Calculated properties

polar orthorhombic zirconium(IV) oxide, nitrogen replacing oxygen, Wyckoff 4a site, coordinated by 3 Zr and 1 O, mean neighbour distance 2.23 Å / r2SCAN / local magnetic moment on the N atom in charge state +4, within its PAW sphere: 0.38 Bohr magnetons / local magnetic moment on the N atom in charge state +2, within its PAW sphere: 0.52 Bohr magnetons / local magnetic moment on the N atom in charge state 0, within its PAW sphere: 0.54 Bohr magnetons